DFT results

| Compound | Symmetry | Functional | Result |
|---|---|---|---|
| Sc₃AsS₂ | Immm, #71 | DFT-r2SCAN | intrinsic London penetration depth from r²SCAN, with any correction for spin-orbit coupling 44 nm; r2SCAN superconducting coherence length in the clean limit, including any spin-orbit correction 1035 nm; λep⟨(ħω)²⟩ in r²SCAN, including any correction for spin–orbit coupling 242 meV²; logarithmic moment ω_log of the Eliashberg spectral function at the r2SCAN level, after any spin-orbit correction 21.4 meV; μ₀H_c(0 K) 6 mT |
| ZrY₄N₅ | I4/m, #87 | DFT-r2SCAN | intrinsic London penetration depth from r²SCAN, with any correction for spin-orbit coupling 57 nm; r2SCAN superconducting coherence length in the clean limit, including any spin-orbit correction 3915 nm; λep⟨(ħω)²⟩ in r²SCAN, including any correction for spin–orbit coupling 612 meV²; ωln 33.4 meV |
| Ga₂AgLi₂ | R3̄m, #166 | DFT-r2SCAN | intrinsic London penetration depth from r²SCAN, with any correction for spin-orbit coupling 35 nm; r2SCAN superconducting coherence length in the clean limit, including any spin-orbit correction 2277 nm; λep⟨(ħω)²⟩ in r²SCAN, including any correction for spin–orbit coupling 165 meV²; logarithmic moment ω_log of the Eliashberg spectral function at the r2SCAN level, after any spin-orbit correction 12.5 meV |
| Al₂Nb₅C₃ | R3̄m, #166 | DFT-r2SCAN | intrinsic London penetration depth from r²SCAN, with any correction for spin-orbit coupling 69 nm; r2SCAN superconducting coherence length in the clean limit, including any spin-orbit correction 2525 nm; λep⟨(ħω)²⟩ in r²SCAN, including any correction for spin–orbit coupling 653 meV²; logarithmic moment ω_log of the Eliashberg spectral function at the r2SCAN level, after any spin-orbit correction 29.6 meV; μ₀H_c(0 K) 1 mT |
| Al₃Pd₂La | P6/mmm, #191 | DFT-r2SCAN | intrinsic London penetration depth from r²SCAN, with any correction for spin-orbit coupling 42 nm; r2SCAN superconducting coherence length in the clean limit, including any spin-orbit correction 1302 nm; λep⟨(ħω)²⟩ in r²SCAN, including any correction for spin–orbit coupling 169 meV²; logarithmic moment ω_log of the Eliashberg spectral function at the r2SCAN level, after any spin-orbit correction 15.8 meV; μ₀H_c(0 K) 5 mT |
| Nb₅BaO₈ | P4/m, #83 | DFT-r2SCAN | intrinsic London penetration depth from r²SCAN, with any correction for spin-orbit coupling 100 nm; r2SCAN superconducting coherence length in the clean limit, including any spin-orbit correction 1483 nm; λ⟨ω²⟩ 385 meV²; logarithmic moment ω_log of the Eliashberg spectral function at the r2SCAN level, after any spin-orbit correction 23.7 meV |
| NiNdSi₂ | Cmcm, #63 | DFT-r2SCAN | intrinsic London penetration depth from r²SCAN, with any correction for spin-orbit coupling 50 nm; r2SCAN superconducting coherence length in the clean limit, including any spin-orbit correction 1867 nm; λep⟨(ħω)²⟩ in r²SCAN, including any correction for spin–orbit coupling 272 meV²; ωln 21.5 meV |
| Nb2Si | I4/mcm | DFT-r2SCAN | intrinsic London penetration depth from r²SCAN, with any correction for spin-orbit coupling 71 nm; r2SCAN superconducting coherence length in the clean limit, including any spin-orbit correction 1041 nm; λep⟨(ħω)²⟩ in r²SCAN, including any correction for spin–orbit coupling 189 meV²; logarithmic moment ω_log of the Eliashberg spectral function at the r2SCAN level, after any spin-orbit correction 18.1 meV |
| Al₅Ag₅Sr₂ | Pmmm, #47 | DFT-r2SCAN | intrinsic London penetration depth from r²SCAN, with any correction for spin-orbit coupling 49 nm; r2SCAN superconducting coherence length in the clean limit, including any spin-orbit correction 2369 nm; λep⟨(ħω)²⟩ in r²SCAN, including any correction for spin–orbit coupling 153 meV²; logarithmic moment ω_log of the Eliashberg spectral function at the r2SCAN level, after any spin-orbit correction 15.8 meV |
| ZrY₂N₃ | Immm, #71 | DFT-r2SCAN | intrinsic London penetration depth from r²SCAN, with any correction for spin-orbit coupling 45 nm; r2SCAN superconducting coherence length in the clean limit, including any spin-orbit correction 887 nm; λep⟨(ħω)²⟩ in r²SCAN, including any correction for spin–orbit coupling 761 meV²; logarithmic moment ω_log of the Eliashberg spectral function at the r2SCAN level, after any spin-orbit correction 35.7 meV |
| Al₆Ag₅ | C2/m, #12 | DFT-r2SCAN | intrinsic London penetration depth from r²SCAN, with any correction for spin-orbit coupling 36 nm; r2SCAN superconducting coherence length in the clean limit, including any spin-orbit correction 4313 nm; λep⟨(ħω)²⟩ in r²SCAN, including any correction for spin–orbit coupling 212 meV²; ωln 17.5 meV |
| ZrNi4P2 | P42/mnm | DFT-r2SCAN | intrinsic London penetration depth from r²SCAN, with any correction for spin-orbit coupling 70 nm; r2SCAN superconducting coherence length in the clean limit, including any spin-orbit correction 360 nm; λep⟨(ħω)²⟩ in r²SCAN, including any correction for spin–orbit coupling 279 meV²; logarithmic moment ω_log of the Eliashberg spectral function at the r2SCAN level, after any spin-orbit correction 21.7 meV |
| V₂NbC₂ | R3̄m, #166 | DFT-r2SCAN | intrinsic London penetration depth from r²SCAN, with any correction for spin-orbit coupling 49 nm; r2SCAN superconducting coherence length in the clean limit, including any spin-orbit correction 915 nm; λep⟨(ħω)²⟩ in r²SCAN, including any correction for spin–orbit coupling 816 meV²; logarithmic moment ω_log of the Eliashberg spectral function at the r2SCAN level, after any spin-orbit correction 34.4 meV; defect-free depairing current density jdp 4.6 MA/cm² |
| Sc₅Se₆ | C2/m, #12 | DFT-r2SCAN | intrinsic London penetration depth from r²SCAN, with any correction for spin-orbit coupling 59 nm; r2SCAN superconducting coherence length in the clean limit, including any spin-orbit correction 2075 nm; λep⟨(ħω)²⟩ in r²SCAN, including any correction for spin–orbit coupling 168 meV²; ωln 18.8 meV |
| β-SrSi₂ | I4₁/amd, #141 | DFT-r2SCAN | intrinsic London penetration depth from r²SCAN, with any correction for spin-orbit coupling 64 nm; r2SCAN superconducting coherence length in the clean limit, including any spin-orbit correction 2166 nm; λ⟨ω²⟩ 264 meV²; logarithmic moment ω_log of the Eliashberg spectral function at the r2SCAN level, after any spin-orbit correction 21.1 meV |
| body-centered cubic Mo | - | DFT-r2SCAN | intrinsic London penetration depth from r²SCAN, with any correction for spin-orbit coupling 27 nm; coherence length ξ of the defect-free superconductor 1273 nm; λep⟨(ħω)²⟩ in r²SCAN, including any correction for spin–orbit coupling 245 meV²; logarithmic moment ω_log of the Eliashberg spectral function at the r2SCAN level, after any spin-orbit correction 22.8 meV |
| MgZr3N | Pm-3m | DFT-r2SCAN | intrinsic London penetration depth from r²SCAN, with any correction for spin-orbit coupling 62 nm; r2SCAN superconducting coherence length in the clean limit, including any spin-orbit correction 2092 nm; λep⟨(ħω)²⟩ in r²SCAN, including any correction for spin–orbit coupling 250 meV²; logarithmic moment ω_log of the Eliashberg spectral function at the r2SCAN level, after any spin-orbit correction 18.0 meV; defect-free depairing current density jdp 1.24 MA/cm² |
| Sc₈CdS₄ | I4/m, #87 | DFT-r2SCAN | intrinsic London penetration depth from r²SCAN, with any correction for spin-orbit coupling 113 nm; r2SCAN superconducting coherence length in the clean limit, including any spin-orbit correction 823 nm; λep⟨(ħω)²⟩ in r²SCAN, including any correction for spin–orbit coupling 189 meV²; logarithmic moment ω_log of the Eliashberg spectral function at the r2SCAN level, after any spin-orbit correction 17.1 meV |
| Pd4S | P-421c | DFT-r2SCAN | intrinsic London penetration depth from r²SCAN, with any correction for spin-orbit coupling 86 nm; r2SCAN superconducting coherence length in the clean limit, including any spin-orbit correction 2880 nm; λ⟨ω²⟩ 107 meV²; logarithmic moment ω_log of the Eliashberg spectral function at the r2SCAN level, after any spin-orbit correction 13.3 meV |
| Rh₃LaP | I4mm, #107 | DFT-r2SCAN | intrinsic London penetration depth from r²SCAN, with any correction for spin-orbit coupling 70 nm; r2SCAN superconducting coherence length in the clean limit, including any spin-orbit correction 2060 nm; λep⟨(ħω)²⟩ in r²SCAN, including any correction for spin–orbit coupling 132 meV²; ωln 13.6 meV |
| GaZnNa | Imm2, #44 | DFT-r2SCAN | intrinsic London penetration depth from r²SCAN, with any correction for spin-orbit coupling 49 nm; r2SCAN superconducting coherence length in the clean limit, including any spin-orbit correction 5655 nm; λep⟨(ħω)²⟩ in r²SCAN, including any correction for spin–orbit coupling 79 meV²; ωln 11.2 meV |
| CaMg4Zn2 | P42/mnm | DFT-r2SCAN | intrinsic London penetration depth from r²SCAN, with any correction for spin-orbit coupling 47 nm; r2SCAN superconducting coherence length in the clean limit, including any spin-orbit correction 1572 nm; λep⟨(ħω)²⟩ in r²SCAN, including any correction for spin–orbit coupling 131 meV²; logarithmic moment ω_log of the Eliashberg spectral function at the r2SCAN level, after any spin-orbit correction 12.9 meV |
| YRhSi | Pnma | DFT-r2SCAN | intrinsic London penetration depth from r²SCAN, with any correction for spin-orbit coupling 78 nm; r2SCAN superconducting coherence length in the clean limit, including any spin-orbit correction 1491 nm; λep⟨(ħω)²⟩ in r²SCAN, including any correction for spin–orbit coupling 180 meV²; ωln 16.7 meV |
| Pd₂MgY₂ | P4/mbm, #127 | DFT-r2SCAN | intrinsic London penetration depth from r²SCAN, with any correction for spin-orbit coupling 61 nm; r2SCAN superconducting coherence length in the clean limit, including any spin-orbit correction 817 nm; λ⟨ω²⟩ 81.3 meV²; logarithmic moment ω_log of the Eliashberg spectral function at the r2SCAN level, after any spin-orbit correction 10.5 meV |